First-principles data

Formula & Case & Method & Remark & Quadrupole coupling C_Q of ¹⁷O [MHz] \\
\hline
amorphous phase of InGaZnO$_{4}$ (3 K/ps quench) & O atom (bonded to 1 In, 1 Ga and 1 Zn; 3.67 Å from the defect) at an O vacancy holding one H (charge -1; as H on metal; the missing O was bonded to 1 In, 1 Ga and 1 Zn; nearest metals In at 1.7 Å, Ga at 1.8 Å, Zn at 2.1 Å, Zn at 2.8 Å and Ga at 3.1 Å) & HSE06 on r2SCAN geometries & such values missed their lab check; a learned potential made the glass; metals trap two of the electrons, and in HSE06 such forms are almost never as stable as charge +1 & 4.53 \\